DFT results

r2SCAN+rVV10 predicts that substitutional Fe on the Ti site at the (101)-oriented head-to-tail 90° domain wall of tetragonal PbTiO$_{3}$ (-1 charge state, defect on the (0.5, 0.5, 0.5) site of the nonpolar parent phase's unit cell, one defect for every 89 Å² of wall) has a d$_{min}$(Fe) at the lowest-energy domain-wall site of 1.84 Å, a net Bader charge of Fe at its preferred position at the wall of 1.82 e, a magnetic moment of Fe (at its best place at the wall) of 4.02 μB, a shortest bond length of Fe in the energetically favored domain of 1.84 Å, a Q$_{B}$(Fe), lower-energy domain of 1.82 e and a magnetic moment of Fe (in its preferred domain) of 4.02 μB.